Calculated properties

Crystal  System  Functional  Remark  Bader charge of Rh (ground state) [e]  Bader charge of Rh (with the core hole, counting its charge) [e]
bare Rh(111)  surface Rh atom (bonded to 9 Rh, and to 2 Si of the adsorbate; 0.2 Å above the adsorbate-free surface's top heavy atom) beside reacted Si2Cl6 (split into 2 × Cl2Si (on Rh) and 2 × Cl (on Rh)), coverage 1.01 per nm²  r2SCAN on r2SCAN+rVV10 geometries  other products may be lower  -0.68  -0.66